amorphous InGaZnO4 of low density (4.75 g/cm³), Zn atom (bonded to 4 O at 1.91 to 1.99 Å), defect-free, quenched sample 3 | r2SCAN (remark: such values missed their lab check; a learned potential made the glass; the sign means little, as η is near 1) | electric quadrupole interaction constant C_Q(⁶⁷Zn) 21.9 MHz | quadrupole asymmetry parameter η 0.91